Calculated properties

When the (112̄0) surface plane of SnGe₂Se₃ (space group P3m1) (4.0 Å slab) is calculated with PBEsol, the valence band maximum below the vacuum level is 4.84 eV.
When the (1 1 1) surface plane of vacancy-ordered double perovskite SnCs₂Cl₆ (11.9 Å slab) is calculated with HSE06@PBE, the valence band maximum below the vacuum level is 7.80 eV.
When the (112̄0) surface plane of GeSi₃ (space group R3m) (H-capped slab of thickness 3.9 Å) is calculated with BLYP, the valence band maximum below the vacuum level is 4.85 eV.
We ran PBEsol on the (112̄0) surface plane of indium gallium nitride InGaN₂ (space group P3m1) (8.4 Å slab) and found that its valence band maximum below the vacuum level is 5.45 eV.
We ran WC on the (112̄0) surface plane of Mg₃STe₂ (space group P3̄m1) (4.0 Å slab) and found that its valence band maximum below the vacuum level is 5.21 eV.
When the (112̄0) surface plane of AlGa₂PAs₂ (space group P3m1) (5.9 Å slab) is calculated with HSE06@PBE, the valence band maximum below the vacuum level is 5.64 eV.
When the (101̄0) surface plane of w-BN (space group P6₃mc) (13.2 Å slab) is calculated with MS2, the valence band maximum below the vacuum level is 6.60 eV.
Experiment gives AlN (P63mc) an ionisation energy of 9.5 eV (air-exposed epitaxial film, unchanged after sputter and anneal, synchrotron ARUPS). When the (11-20) surface of wurtzite AlN (space group P63mc) (6.3 Å film) is calculated with PBEsol, the valence band maximum below the vacuum level is 5.89 eV.
When a sheet of SiS2 (space group P21/c) (1 layer) is calculated with HSE06@PBE, the valence band maximum below the vacuum level is 7.20 eV.
We ran LDA on the (1 0 0) surface plane of hafnium tin oxide HfSnO₄ (space group Cmmm) (6.8 Å slab) and found that its valence band maximum below the vacuum level is 8.00 eV.
When the (11-20) surface of GaAlN2 (space group P3m1) (9.4 Å film) is calculated with HSE06@PBE, the valence band maximum below the vacuum level is 6.65 eV.
We ran PBEsol on the (112̄0) surface plane of Ga₃AsSb₂ (space group P3m1) (4.2 Å slab) and found that its valence band maximum below the vacuum level is 4.99 eV.